Compound, Symmetry, Theory, Result
cubic Cs2LiCdF6, Fm-3m, DFT-r2SCAN, E_f -2.56 eV atom⁻¹
triclinic Mn2FeWO6, P1, r2SCAN+U, Mn-site μ_spin magnitude (incl. SOC) 4.13 μ_B; Fe-site μ_spin magnitude (incl. SOC) 3.38 μ_B
tetragonal LaBi2O4F, P4/mmm, DFT-r2SCAN, first-neighbor distance r(Bi–O) 2.23 Å; first-neighbor distance r(La–O) 2.48 Å; first-neighbor distance r(Bi–F) 3.27 Å
tetragonal FePtO4, I41md, r2SCAN+U, mean Bader atomic volume of iron 7.5 Å^3; mean Bader atomic volume of platinum 11.8 Å^3; mean Bader atomic volume of oxygen 11.2 Å^3
orthorhombic VMo3Cr4, Pmmm, DFT-r2SCAN, E_f 0.11 eV atom⁻¹
tetragonal Ca2MgAgN, P4/mmm, DFT-r2SCAN, plasma frequency 3.87 eV; r.m.s. Fermi speed 5.27 ×10⁵ m/s; product of resistivity and mean free path 19.2 ×10⁻¹⁶ Ω m²; plasma frequency along the direction where it is lowest 3.21 eV; largest principal plasma frequency 4.16 eV; ρλ along the most favorable axis 16.7 ×10⁻¹⁶ Ω m²
tetragonal HgZnSe2, P-4m2, r2SCAN+rVV10, elastic stiffness constant C11 90.8 GPa; elastic stiffness constant C12 34.6 GPa; elastic stiffness constant C13 52.9 GPa; elastic stiffness constant C33 77.7 GPa; elastic stiffness constant C44 25.2 GPa; elastic stiffness constant C66 11.2 GPa
rhombohedral Cs2MnZr3O8, R3m, r2SCAN+U, hole effective mass in the ab plane 4.2 m₀
monoclinic Li3CeU2Se6, C2/m, DFT-r2SCAN, "mh* (∥ b) 0.78 m₀; m*h,a 0.78 m₀"
orthorhombic Cs2H2Cl3F, Fmm2, r2SCAN+rVV10 shifted to the HSE06 gap, na(589 nm) 1.55; refractive index nb at 589 nm 1.64; refractive index for 589 nm light polarised parallel to the c-axis 1.58
triclinic BaCa2OsO6(O2), P-1, r2SCAN shifted to the HSE06 gap, computed absorption onset relative to the band gap 0.35 eV; direct absorption onset at α = 10 μm⁻¹ 2.12 eV; direct absorption coefficient at 589 nm 9.6 per μm; ideal solar conversion efficiency of a 0.5 micron thick PV cell without phonon-assisted absorption 22.7 %
hexagonal W3MoTe2Se6, P-6m2, r2SCAN+rVV10, elastic shear modulus 36.0 GPa; elastic modulus (E) 86.7 GPa; lateral contraction ratio ν 0.20; density 8.73 g/cm³; K 38.0 GPa; universal anisotropy 3.8